Calculated properties

| Crystal | Method | Result |
|---|---|---|
| ring adsorbate cyclo[CCH2CHCHCHCH2CH2CH] on θ-CuAl2(101) (Al/Cu-terminated) | rev-vdW-DF2 | shortest C–Al bond length between adsorbate and surface 2.00 angstrom; shortest C–Cu bond length between adsorbate and surface 2.18 angstrom; longest C–C bond in the adsorbed species 1.54 angstrom |
| C2H5 surface species on a NiAl(100) slab with aluminum termination | rev-vdW-DF2 | shortest C–Al bond length between adsorbate and surface 2.01 angstrom; r_max(C–H), adsorbate-internal bonds 1.11 angstrom; d(C–C) in the adsorbate 1.53 angstrom |
| CHCHCHCHCHCCHCH adsorbed on the Al/Cu-terminated (001) surface of η2-CuAl, indexed with b < c < a | rev-vdW-DF2 | shortest C–Al bond length between adsorbate and surface 1.99 angstrom; shortest C–Cu bond length between adsorbate and surface 2.06 angstrom; longest C–C bond in the adsorbed species 1.47 angstrom |